DFT results

crystal, space group, method, lowest zone-center optical phonon frequency (negative if imaginary) [1/cm]
rhombohedral CuCrSe2, R3m, MACE-MPA-0 (machine-learned potential), 71.60
tetragonal MgNi, P4/mmm, PBEsol, 275.2